DFT results

* CoO (100) surface, no adsorbates, ligand transfer O* + SF4 → O-SF3* + F*, which hands F to a top Co atom (originally bonded to 5 O), 1.42 nm² surface cell: rev-vdW-DF2//r2SCAN+rVV10 (remark: not checked against measurements; a higher saddle may lie on the way; includes a rearrangement of the surface) barrier height for the reverse reaction 0.44 eV
* Ti–O bond cleavage in Ti(OH)3-OTi(OH)3 (a cluster model of TiO2) by HF in aqueous solution, 1 M etchant, 3 more waters treated explicitly, bond from the metal to the incoming group forms first: ωB97M-V/SMD//B3LYP-D4 (remark: this method missed its lab check; the metal has fewer neighbors than in many solids, so may react far more easily than its film; the metal may hold too few waters; ωB97M-V's barriers on metals are below measured ones; forms with a further bridge, which can be much lower, were left out) in vacuo electronic energy contribution to the free energy of activation at 25 °C 117.1 kJ/mol, implicit solvation term in ΔG‡ (25 °C) -77.5 kJ/mol, zero-point component ΔE_ZPE of the Gibbs activation energy at 25 °C 3.9 kJ/mol, finite-temperature enthalpy correction to the Gibbs free energy barrier (without ZPVE) at 25 °C -1.2 kJ/mol, entropic barrier −TΔS‡ at 25 °C 2.2 kJ/mol
* monoclinic zirconia, vanadium substitutional on Zr, charge +2, spin 1/2, about C1 symmetry, nucleus: Zr with 7 O at 2.01 to 2.32 Å, 2.15 Å from the atom with the most spin: PBEsol on HSE06 geometries (remark: a lower, rearranged state exists) site spin magnetisation (Voronoi-cell integration) -0.010 electrons
* F at the Σ5 (210)/[001] symmetric tilt GB in body-centred cubic Mo, one segregated atom for every 0.89 nm² of boundary: RPBE (remark: only its sign in r2SCAN was checked against measurements) Rice-Wang change in work of separation per solute atom, solute left in its as-cleaved position (negative if embrittling) -3.38 eV